First-principles data

| Compound | Space group | System | Theory | Remark | Result |
|---|---|---|---|---|---|
| Pt3Co3ReMn2V3 | P-1, triclinic | - | MACE-MPA-0 (machine-learned potential) | - | shear modulus (Hill average) 118.0 GPa; Young's modulus (Hill average) 295.8 GPa; highest zone-centre vibration of the computed cell 250.0 cm⁻¹; energy of mixing from VMnCoPt and VReCoPt in the Pmmm structure -0.100 meV/atom; Poisson's ratio (Hill average) 0.253; longitudinal speed of sound in a polycrystal 5.295 km/s |
| SrMg3Hf2Zr2Sb8 | C2/m | - | PBEsol | - | formation energy -0.5 eV per atom |
| (101) rubidium hexachlorotellurate surface | I4/m, tetragonal | thickness t = 5.9 Å | r²SCAN | - | surface energy 0.1 J/m² |
| (010) AlGa5P4As2 surface | Cm, monoclinic | thickness t = 5.8 Å | HISS+SOC | - | electron affinity 4.9 eV |
| Au5Ag4Zn4 intermetallic | P-1, triclinic | neutral silver monovacancy (V_{Ag}), cell size N_atoms = 26 | r²SCAN | - | mean outward shift of the defect site's first shell of neighbours -0.074 Å; largest shift of a host atom 0.189 Å |
| Ni4In2SnBi5 intermetallic | P-42m, tetragonal | - | r²SCAN | - | formation energy 0.0 eV per atom |
| IrCo5Ni intermetallic | I4mm, tetragonal | (100) surface, thickness t = 5.1 Å | PBEsol | - | calculated band gap 0.0 eV |
| sodium neodymium selenide NaNdSe2 | R-3m, rhombohedral | - | sX-LDA | - | magnetic moment 0.7 μB per atom |
| platinum tin antimonide Pt7SnSb2 | I4/mmm, tetragonal | (100) surface, thickness t = 4.0 Å | r²SCAN | - | mean distance to the nearest neighbour 2.615 Å; distance between the film's outermost nuclei 5.862 Å; shortest distance between two atoms 2.585 Å |
| barium cobalt silicide BaCoSi2 | Pmmn, orthorhombic | (100) surface, thickness t = 5.8 Å | vdW-DF3-opt1 | - | density of states within about 0.2 eV of the Fermi level 0.810 states/eV per atom |
| cadmium beryllium mercury telluride CdBeHg2Te4 | I-42m, tetragonal | - | HSE06 | - | calculated band gap 1.1 eV |
| CoNiCu6 intermetallic | P3m1, trigonal | - | EAM (force field) | without LO-TO splitting | highest zone-center phonon 279 cm⁻¹ |
| YAgS2 | C2/m | - | PBEsol | - | lowest optical phonon at the zone centre (negative if imaginary) 56.76 cm⁻¹ |
| (100) MnCaOS surface | Cmc21, orthorhombic | thickness t = 3.7 Å | HSE06 | not the ground state; doubtful: the cells may differ in a second way, such as a distortion that only some of them made, so their differences needn't come from the stated change | surface energy 0.7 J/m² |
| (100) La5Se4S surface | I4/mmm, tetragonal | thickness t = 4.2 Å | r²SCAN | - | density of states within about 0.2 eV of the Fermi level 1.521 states/eV per atom |
| nickel selenide Ni2Se3 | R-3c, rhombohedral | - | LDA | - | density of states within about 0.4 eV of the Fermi level 0.592 states/eV per atom |